DFT results

| Compound | Space group | Case | measured | Method | Theoretical band gap [eV] |
|---|---|---|---|---|---|
| H1 La1 O1 | F-43m, #216 | - | - | PBE0 | 5.56 |
| Cu1 Ni1 P4 U2 | P-4m2, #115 | 1/1 superlattice | - | mTASK | 0.00 |
| B1 Pd2 | Pnnm, #58 | - | - | r2SCAN | 0.00 |
| marcasite-type RuN2 | - | - | - | PBEsol+SOC | 0.00 |
| Ag1 Al2 La1 Pd1 Pt1 | P2/c, #13 | 2/2 superlattice | - | HSE06 | 0.00 |
| IrSn2 | Fm-3m | - | band gap 0 eV (a metal, no gap) | rSCAN | 0.00 |
| Fe1 Mn1 Ni4 Si2 | P4/mmm, #123 | - | - | HSEsol | 0.00 |
| Cs1 P1 Pb1 | R3m, #160 | - | - | r2SCAN | 0.73 |